Calculated properties

| compound | symmetry | functional | result |
|---|---|---|---|
| SrPd₂Si₂ | No. 70 | r2SCAN | spectral width of the indefinite-permittivity range 0.00 eV; mean imaginary part of the interband dielectric function from 800 to 2500 nm 36 |
| Y₂Pd₅In | No. 107 | r2SCAN | ΔEf -0.8 eV atom⁻¹ |